Computed values

Q: What does hybrid DFT (HSE06) give for SiGeO4 (space group P1) (remark: doubtful: it includes the strain energy of another functional's geometry)?
A: The energy of mixing from GeO2 and SiO2 in the C2 structure is 10.13 meV/atom.